Cs2Pb2O3 (R-3m) by LDA => elastic Debye temperature 174.2 K
K4InI5 (I4/m) by PBEsol => elastic Debye temperature 124.6 K
Mg2Al3In3 (C222) by PET-OMat-S (machine-learned potential) => elastic Debye temperature 184.3 K
CaZn7O8 (P3m1) by PBEsol => elastic Debye temperature 373.2 K
NaLi2AgI4 (I-42m) by PBEsol => elastic Debye temperature 98.51 K
TaNb3SbN3 (Cm) by PBEsol => elastic Debye temperature 428.0 K
GaAl2As3 (C222) by GFN1-xTB (tight binding) => elastic Debye temperature 304.4 K
BaPdAgCd (R3m) by PBEsol => elastic Debye temperature 184.4 K
MgCuInS3 (Cm) by MACE-MPA-0 (machine-learned potential) => elastic Debye temperature 286.7 K
BaMg3O4 (Pm-3m) by PBEsol => elastic Debye temperature 531.2 K
CsZnP (P-6m2) by PBEsol => elastic Debye temperature 256.0 K
CsLi2Bi (Pmmn) by PET-MAD-S 1.6 (machine-learned potential) => elastic Debye temperature 155.6 K